DFT results

| formula | case | method | remark | thermodynamic charge-state transition energy (+1/0) measured from the valence band top of amorphous Al2O3 [eV] |
|---|---|---|---|---|
| missing O atom with H added, near the boundary of amorphous Al2O3 on amorphous SiO2 | distance from interface 1 into the amorphous SiO2: 0.5 Å | HISS | one site in one model; a metastable level in HSE06; the defect moves or rebonds away from this site; includes a wider rearrangement of the stack; an unsure charge correction; the same calculation in HSE06 missed its lab check | 5.43 |